[SCAN+rVV10] Pt6Ni5Si (C2/m, no. 12), Ag atom occupying a Ni lattice site (site 3 of 3), 1/15 substitution (remark: doubtful: it includes the strain energy of another functional's geometry): substitution energy = 1.26 eV
[GGA-PBEsol] Cu4O3 (I41/amd), Cd substituting for Cu (4-fold site), 1 in 16 (remark: doubtful): substitution energy = -0.46 eV
[PET-OMat-S (machine-learned potential)] TiIrGe (P-6m2, no. 187), Sb atom occupying a Ge lattice site, 1/12 substitution: substitution energy = 0.88 eV
[r²SCAN+D3(BJ)-ATM] Nb3B2 (P4/mbm, no. 127), Al atom occupying a Nb lattice site (6-fold site), 1/18 substitution (remark: doubtful: it includes the strain energy of another functional's geometry): substitution energy = 2.46 eV
[LDA] Ru2Si (Pnma, no. 62), Ni atom occupying a Si lattice site, 1/8 substitution (remark: doubtful: it includes the strain energy of another functional's geometry): substitution energy = 2.13 eV
[r²SCAN] MgHg3Zn2Te6 (P3m1, no. 156), In atom occupying a Hg lattice site (site 1 of 3), 1/9 substitution (remark: doubtful): substitution energy = 0.08 eV
[r²SCAN] Ca2Ir3RhP4 (C222, no. 21), S atom occupying a P lattice site (site 1 of 3), 1/12 substitution: substitution energy = 0.73 eV
[SCAN+rVV10] orthorhombic magnesium germanium nitride (Pna21, no. 33), Bi atom occupying a Ge lattice site, 1/8 substitution (remark: doubtful: it includes the strain energy of another functional's geometry): substitution energy = 4.58 eV
[HSE] Cr6AlP (Pm-3, no. 200), Cl atom occupying a P lattice site, 1/4 substitution: substitution energy = 5.61 eV
[PET-MAD-S 1.6 (machine-learned potential)] HfMoN (P3m1, no. 156), C atom occupying a N lattice site, 1/9 substitution: substitution energy = 0.87 eV
[r²SCAN+SOC] gold, substitutional Sc impurity, 1/27 substitution: substitution energy = -2.41 eV
[r²SCAN] rubidium iodate (Pmn21, no. 31), P atom occupying an O lattice site (2-fold site), 1/24 substitution: substitution energy = 4.74 eV
[r²SCAN] TiFe3C (Pm-3m, no. 221), Nb atom occupying a Ti lattice site, 1/8 substitution: substitution energy = 0.76 eV
[LDA] TiCo2Ni3Al4 (P4mm, no. 99), Pb atom occupying an Al lattice site (site 3 of 4), 1/16 substitution (remark: doubtful: it includes the strain energy of another functional's geometry): substitution energy = 3.02 eV
[r²SCAN] SrHfPt (P4/nmm, no. 129), Sc atom occupying a Hf lattice site, 1/8 substitution: substitution energy = -0.24 eV
[GGA-PBEsol] NbPt12Al3 (P4/mmm, no. 123), Cd atom occupying an Al lattice site (site 2 of 2), 1/6 substitution: substitution energy = 1.95 eV
[r²SCAN] ZrSiO4 (I41/amd), As substituting for O, 1 in 32: substitution energy = 9.36 eV
[PET-MAD-S 1.6 (machine-learned potential)] Nb5Ir4Rh (P4/mmm, no. 123), Pt atom occupying a Rh lattice site, 1/4 substitution: substitution energy = -0.61 eV
[r²SCAN] chalcopyrite cadmium germanium phosphide, Au atom occupying a Ge lattice site, 1/10 substitution: substitution energy = 2.16 eV
[SevenNet-l3i5 (machine-learned potential)] Mg2ScPd2 (P-3m1, no. 164), Cu atom occupying a Mg lattice site, 1/12 substitution: substitution energy = 0.63 eV
[vdW-DF2] Hf3W2Ti3Si8 (Pm, no. 6), In atom occupying a Si lattice site (site 8 of 8), 1/16 substitution (remark: doubtful: it includes the strain energy of another functional's geometry): substitution energy = 1.34 eV
[HSE] D88 Zr5Si3, Co atom occupying a Si lattice site, 1/12 substitution (remark: doubtful): substitution energy = 3.47 eV
[HSE] Cu3Au-type PtCu3, Ti atom occupying a Pt lattice site, 1/8 substitution: substitution energy = 0.99 eV
[GGA-PBEsol] BiTlF6 (R-3, no. 148), Sb atom occupying a Bi lattice site, 1/4 substitution (remark: doubtful: it relaxed to a cell whose proportions differ from the given one's by over 8%): substitution energy = 0.30 eV